Simulation summary

the reaction Al(CH3CH(CH2)CH3)2(CH3)* → Al(CH3CH(CH2)CH3)(CH3)* + CH3CH(CH2)CH3* on Al-terminated Al3Ta(110) | harmonic transition-state theory on r²SCAN+rVV10//rev-vdW-DF2 (remark: the same calculation in rev-vdW-DF2 missed its lab check on barriers; the saddle has no imaginary mode on a rigid slab; the path may not begin at the reactant's pose) | log10 of the backward rate constant in s⁻¹ (300 °C, per site at unit coverages): 10.5 | log10 of the reaction probability per collision from the gas (300 °C): 0.0
reaction MoCp(CO)(NO)* → Mo(CO)(NO)* + (Cp)* on Mo(321) | rev-vdW-DF2 (remark: this method puts whole depositions too far uphill) | reaction energy (each species adsorbed separately): -0.57 eV
clean NiSi(010) (Pnma setting, b the shortest axis), surface Si atom (bonded to 4 Ni and Si, and to Al of the adsorbate; 0.2 Å above the adsorbate-free surface's top heavy atom) beside intact adsorbed AlCl3, coverage 0.89 per nm² | r²SCAN on r²SCAN+rVV10 geometries (remark: the thin slab distorts; the surface is metastable, as it has a lower form) | Bader charge of Si (ground state): -0.30 e | Bader charge of Si (with the core hole, counting its charge): -0.94 e
free-standing α-PbO2-type (Pbcn) TiO2(001) slab with 6 cation layers, indexed on a 4.5 × 5.5 × 4.9 Å cell, bare | one-shot HSE06 on r²SCAN+rVV10 orbitals and geometries (remark: not checked against measurements; the k-mesh can miss a band edge) | ionisation energy (mean of both faces): 7.97 eV
Pca2_1 Hf0.5Zr0.5O2 (100) slab in vacuum (8 cation layers), polar axis c, Hf and Zr in alternate planes, with 2 H2O taken up on each face per 26 Å² cell | one-shot HSE06 on r²SCAN+rVV10 orbitals and geometries (remark: not checked against measurements) | energy relative to the bulk monoclinic (P21/c) phase and free H2O at 0 K: 67.7 meV per cation | energy of the crystal that it was cut from relative to the bulk monoclinic (P21/c) phase: 66.1 meV per cation
Si(100)-(2×1), with one Cl on each dimer atom, etch step (*Ge)SiCl3 + Cl(g) → *Ge• + SiCl4(g) (Cl• breaking the last Si-Ge back bond, from the Si side; once the site has reacted with 2 Cl2; Ge in place of three of the site's Si neighbours), 1.18 nm² cell | transition-state theory on rev-vdW-DF2//r²SCAN+rVV10 (remark: r2SCAN+rVV10 missed its lab check on barriers; a lower path may exist; includes the strain of a crowded layer; semilocal DFT tends to lower or remove radicals' barriers) | log10 of the rate constant of crossing the barrier in s⁻¹ (from the adsorbed state, 25 °C): 6.5 | log10 of the rate constant of crossing the barrier in s⁻¹ (from the adsorbed state, 250 °C): 9.2 | log10 of the rate constant of crossing the barrier in s⁻¹ (from the adsorbed state, 600 °C): 10.6
aniline adsorbed on TiN(111), with a full layer of O in the places of the next N, and H on one O in three, coverage 1.08 per nm², intact | vdW-DF2 (remark: not checked against measurements; an idealized termination) | adsorption energy (negative if bound): -0.80 eV
TiN(100) (bare) versus OH-terminated a-SiO2 at 4.1 per nm², initial uptake of (1-ethyl-1,4-cyclohexadiene)(ethylbenzene)ruthenium after the inhibitor bis(dimethylamino)dimethylsilane (100 Pa; a layer with a one-molecule gap in each cell wherever it stays), precursor at 10 Pa | transition-state theory on rev-vdW-DF2//r²SCAN+rVV10 (no better than guessing on published processes) (remark: this method missed its lab check on sticking probabilities; first steps on ideal surfaces, not a film's selectivity; one patch of a glass that a learned potential made; the limits are for a further step that takes 1 s or no time; the reference surface relaxed to a lower form; the slab has a lower form; this approach missed its lab check on selectivity; uptake on SiO2 is rough; uptake on TiN(100) is rough) | lower limit of log10 of the uptake rate on TiN(100) over that on SiO2 (150 °C): 8.5 | lower limit of log10 of the uptake rate on TiN(100) over that on SiO2 (250 °C): 7.0 | upper limit of log10 of the uptake rate on TiN(100) over that on SiO2 (150 °C): 13.0 | upper limit of log10 of the uptake rate on TiN(100) over that on SiO2 (250 °C): 13.4
methylated silica glass (SiCOH) with equal numbers of methyl groups and Si atoms (simulation cell Si22C22O33H66), reaction Si-O + H2O → Si-OH + H-O of one molecule with one Si-O bond, at one 1.65 Å bond picked for a low transition state and for a low product, with the attacked Si bonded to 3 O and 1 C, and the leaving O to 2 Si at an angle of 128° to the bond | r²SCAN+rVV10 (remark: this method missed its lab check on reaction energies; the glass is a bond-switching model) | free energy of reaction (each gas at 1 bar, 25 °C): -0.04 eV | free energy of reaction (each gas at 1 bar, 400 °C): 0.56 eV | free energy of reaction (each gas at 1 bar, 900 °C): 1.32 eV
substitutional Cl at the O site in amorphous InGaZnO4 quenched at 3 K/ps, at an O site originally bonded to Ga at 1.84 Å, In at 2.06 Å, In at 2.12 Å, Fermi level at the conduction band minimum, against ½Cl2 and ½O2 | DFT-HSE06 (remark: a learned potential made the glass; not checked against measurements; one site in one model; the ion has left its site, so it's more like an interstitial near a neutral vacancy; includes a lasting rearrangement of the glass) | formation energy (charge -1): 3.74 eV
bare α-Al2O3(0001), surface Al atom (bonded to 5 O; 1.5 Å below the adsorbate-free surface's top heavy atom; one of 2 alike) beside reacted SiHCl3 (split into Cl2HSi (on Al and O) and Cl (on Al)), coverage 0.73 per nm² | r²SCAN ΔSCF on r²SCAN+rVV10 geometries (remark: its lab check passed, but had no case like this; other products may be lower) | core-level Al 2p3/2 binding-energy shift (relative to the substrate's own line): 0.19 eV | initial-state part of the Al 2p3/2 shift (relative to the substrate's own line): 0.06 eV | final-state (screening) part of the Al 2p3/2 shift (relative to the substrate's own line): 0.13 eV
amorphous phase of In-Ga-Zn-O with 1:1:4 cation stoichiometry, Zn atom (bonded to 4 O; 2.63 Å from the defect) at interstitial H (charge -1; as H on metal; nearest metals Zn at 1.7 Å, Zn at 1.8 Å, Zn at 2.4 Å, Zn at 2.6 Å and Zn at 2.6 Å) | HSE06 on r²SCAN geometries (remark: such values missed their lab check; a learned potential made the glass; usually not the lowest form at this charge) | quadrupole coupling C_Q of ⁶⁷Zn: -15.6 MHz
HF-assisted B–F bond hydrolysis in aqueous [B(OH)F2-F]⁻, 3 further explicit waters, etchant at 1 mol/L, dissociative path | r²SCAN-D4/SMD//B3LYP-D4 (remark: this method missed its lab check) | Gibbs energy of the reactant complex relative to the separated reactants (25 °C): 12.0 kJ/mol | Gibbs energy of the first transition state relative to the separated reactants (B-F breaks and H transfer, 25 °C): 66.0 kJ/mol | Gibbs energy of the intermediate relative to the separated reactants (with the bond broken and nothing in its place, 25 °C): 62.7 kJ/mol | Gibbs energy of the product complex relative to the separated reactants (25 °C): 24.7 kJ/mol
amorphous Ga-Zn mixed oxide with a molar Ga-to-Zn ratio of 1:5, 78 O atoms, defect-free, quenched sample 1 | DFT-r2SCAN (remark: not checked against measurements; a learned potential made the glass) | mean initial-state O 1s binding-energy shift (of the 5 bonded to 2 Ga and 1 Zn, relative to the mean of all): 0.08 eV | mean initial-state O 1s binding-energy shift (of the 13 bonded to 1 Ga and 2 Zn, relative to the mean of all): -0.33 eV | mean initial-state O 1s binding-energy shift (of the 22 bonded to 1 Ga and 3 Zn, relative to the mean of all): 0.18 eV | mean initial-state O 1s binding-energy shift (of the 6 bonded to 3 Zn, relative to the mean of all): -0.48 eV | mean initial-state O 1s binding-energy shift (of the 29 bonded to 4 Zn, relative to the mean of all): 0.04 eV
1L MoS2, adsorbed chlorine at an areal density of 11.5 atoms/nm², 1.40 nm² cell | r²SCAN+rVV10 (remark: a rebuilt layer, which a real surface needn't reach; from a provisional projection) | mean ICOHP of the intact back bonds to S before the modification (surface Mo bonded to 1 Cl of the added atoms): -3.46 eV | mean ICOHP of the intact back bonds to S after the modification (surface Mo bonded to 1 Cl of the added atoms): -3.64 eV
gas-phase reaction Si(SiH3)(NMe2)3 → Si(SiH3)(NMe2)2 + NMe2 | a collision-limit estimate on CCSD(T)//PBE0-D3(BJ) (remark: not checked against measurements) | log10 of an upper bound on the high-pressure rate constant in s⁻¹ (200 °C): -22.7 | log10 of an upper bound on the high-pressure rate constant in s⁻¹ (300 °C): -15.2 | log10 of an upper bound on the high-pressure rate constant in s⁻¹ (400 °C): -9.9
amorphous phase of In-Ga-Zn-O with 1:2:1 cation stoichiometry, H atom (neighbours In at 1.81 Å (which has 4 O); nearest O at 2.55 and 2.66 Å) at an O vacancy holding one H (charge +1; as H on metal; the missing O was bonded to 3 In and 1 Ga; nearest metals In at 1.9 Å, In at 2.5 Å, In at 2.6 Å, Ga at 2.7 Å and Zn at 3.0 Å) | DFT-r2SCAN (remark: such values missed their lab check, which had only other elements; a learned potential made the glass; includes a lasting rearrangement of the glass) | quadrupole coupling C_Q of ²H: 0.054 MHz | field-gradient asymmetry η: 0.11
isolated neutral Ar–Cr diatomic system, lowest electronic state found, spin-unrestricted | scalar-relativistic r²SCAN | expectation value of S² (0.5 Å apart): 0.00 | expectation value of S² (0.6 Å apart): 0.00 | expectation value of S² (0.7 Å apart): 2.01 | expectation value of S² (0.8 Å apart): 2.01 | expectation value of S² (0.9 Å apart): 2.01 | expectation value of S² (1 Å apart): 6.00
the gas-phase dissociative ionization e⁻ + Ti(NHMe)(OMe)3 → Ti(OMe)3 + NHMe⁺ (rearranged) + 2 e⁻ | PBE0-D3(BJ)//ωB97X-D3(BJ) (remark: not checked against measurements) | thermochemical threshold energy at 0 K: 9.16 eV
amorphous In-Ga-Zn oxide (In:Ga:Zn = 3:1:2), O atom (bonded to 3 In at 2.05 to 2.13 Å), defect-free, quenched sample 7 | r²SCAN with semicore states (remark: such values missed their lab check; a learned potential made the glass) | quadrupole coupling C_Q of ¹⁷O: 3.66 MHz
AlN in the wurtzite structure with 25% Mg and 25% Zr cation substitution in the form of all-dopant cation columns along the c direction, stress-free, Al24Mg12Zr12N48 cell | r²SCAN+rVV10 | volume per cation site: 23.94 Å³ | c/a ratio: 1.497 | mean internal parameter u: 0.4058
bare Cu(111), reaction SiH2(NEt2)2 → SiH(NEt2)2* + H* (SiH2(NEt2)2 = bis(diethylamino)silane), 1.48 nm² cell | RPBE//r²SCAN+rVV10 (remark: r2SCAN+rVV10 missed its lab check on barriers) | activation barrier (from the adsorbed state): 0.13 eV | transition-state energy (relative to the separated reactants): 1.00 eV
vacuum-separated HfO2 (100) slab containing 4 cation planes and constructed from the tetragonal structure (space group P42/nmc), indexed on a 3.6 × 3.6 × 5.2 Å cell, bare | r²SCAN+rVV10 (remark: this method missed its lab check; the film left that phase as it relaxed, and what it became depends on the search) | change from the bulk in the spacing between cation layers 1 and 2 (counted from the surface, mean of both faces): -37.6 % | change from the bulk in the spacing between cation layers 2 and 3 (counted from the surface, mean of both faces): 45.8 %
dissociation of adsorbed CH3C(C)CHC(C)CH2 into adsorbed CH3C(C)CHC(C)CH and H on Ru(0001) | RPBE//rev-vdW-DF2 | activation barrier from the adsorbed reactant: 0.83 eV
O in place of one Al atom 5.5 Å below the Al-terminated γ-TiAl(110) surface, indices of the four-atom cell, O relaxes off the site | rev-vdW-DF2 | height of O above the clean surface's top atoms: -5.52 Å | displacement of O from the lattice site: 2.21 Å | distance from O to the nearest Al: 1.95 Å | distance from O to the nearest Ti: 2.04 Å | Bader charge of O: -1.53 e | largest displacement of a host atom: 0.10 Å
amorphous phase of In-Ga-Zn-O with 1:3:2 cation stoichiometry, Zn atom (bonded to 4 O; 2.95 Å from the defect) at an O vacancy holding one H (charge +1; as H on metal; the missing O was bonded to 1 In, 1 Ga and 2 Zn; nearest metals Ga at 1.7 Å, Zn at 2.1 Å, Zn at 2.3 Å, In at 2.8 Å and Ga at 3.5 Å) | HSE06 on r²SCAN geometries (remark: such values missed their lab check; a learned potential made the glass) | quadrupole coupling C_Q of ⁶⁷Zn: 18.3 MHz
a-Ga-Zn-O (Ga:Zn = 5:1) containing an H_i defect, 174-atom sample no. 3 | HSE06 (relaxed in HSE06) (remark: a learned potential made the glass; the activation energy is too high, to judge by measurements) | long-range migration barrier from the deepest site (charge +1): 1.51 eV
isolated neutral Co–Sn diatomic system, lowest electronic state found, relative to the separate atoms | scalar-relativistic PBE0 (remark: not checked against measurements) | interaction energy (2.2 Å apart): -1.546 eV
first transition state in the aqueous cleavage of the Si-O bond of Si(OH)3-OSiH3 (a cluster model of SiO2) by HF with acetic acid, 3 further explicit waters, etchant at 1 mol/L, its parts already together, associative path; at this point: Si-F forms | B3LYP-D4/C-PCM | Si-O distance (bond to the leaving group): 1.655 Å | magnitude of the imaginary frequency: 162 cm-1 | Si-F distance (forming bond): 2.237 Å | angle between the forming bond and the bond to the leaving group: 178 degrees
single W adatom at a square-microfacet (A-type) step on the Al(111) surface | DFT-PBEsol (remark: the same calculation in r2SCAN+rVV10 missed its lab check on barriers; the search for paths was incomplete; the adatom is metastable, as it's lower once it enters or rearranges the surface; it may sink or react before it hops) | hopping barrier on the upper terrace: 0.151 eV | hopping barrier along the step's foot: 0.634 eV
an O vacancy in amorphous In-Zn oxide (In:Zn = 1:5), 150-atom sample no. 1 | HSE06 (relaxed in HSE06) (remark: a learned potential made the glass; not checked against measurements; the RPA puts such levels lower in energy; corrected for the glass's own relaxation) | transition level below conduction band (+2/0, between each charge's most stable site): -0.15 eV
gaseous InH2Et, name: ethyldihydridoindium | r²SCAN-D4//ωB97X-D3(BJ) (remark: not checked against measurements) | vertical ionization energy: 8.95 eV | adiabatic ionization energy: 7.95 eV | vertical electron affinity: 0.28 eV | adiabatic electron affinity: 0.57 eV | anion vertical detachment energy: 1.18 eV